First-principles data

r2SCAN on r2SCAN+rVV10 geometries run on isolated slab with 8 metal-atom layers built from bulk ferroelectric Pca21 Hf₀.₅Zr₀.₅O₂ in the (011) orientation, polar axis c, Hf and Zr in alternate planes, with 1 × (O replaced by 2 F) on each face per 37 Å² cell, faces named by its polarization as cut (remark: not checked against measurements; the film left that phase as it relaxed, and what it became depends on the search; rough, as the bare film leaves this phase) finished: energy change from the bare film (per O replaced by 2 F, taking up HF and giving off H2O, negative if favorable) = -2.225 eV
r2SCAN on r2SCAN+rVV10 geometries run on isolated slab with 6 metal-atom layers built from bulk ferroelectric Pca21 ZrO₂ in the (001) orientation, polar axis c, at +1.5% biaxial strain, with 1 × (OH⁻ added on the positive face and H⁺ added on the negative face) per 27 Å² cell (remark: not checked against measurements; rough, as the bare film leaves this phase) finished: energy change from the bare film (per pair of charges put on the faces, taking up H2O, negative if favorable) = -1.073 eV
PBEsol on r2SCAN+rVV10 geometries run on a free-standing (100) film of 8 cation layers cut from tetragonal (P42/nmc) HfO2, indexed on a 3.6 × 3.6 × 5.2 Å cell, with 1 HF taken up on each face per 37 Å² cell (remark: not checked against measurements; it may have no barrier to the lower form; rough, as the bare film leaves this phase; only metastable) finished: energy change from the bare film (per HF taken up, negative if favorable) = -1.820 eV